First-principles data

Calculations on monoclinic ZrTaSn$_{2}$S$_{4}$Se$_{4}$ in C2/m, monoclinic with r2SCAN+rVV10 yield a near-Fermi-level density of states (DOS, window half-width ≈ 0.4 eV) of 0.230 states/eV per atom and a ΔE$_{mix}$ vs. P$\bar{3}$m1 ZrSnS$_{2}$Se$_{2}$ and P$\bar{3}$m1 TaSnS$_{2}$Se$_{2}$ of 0.820 meV per atom.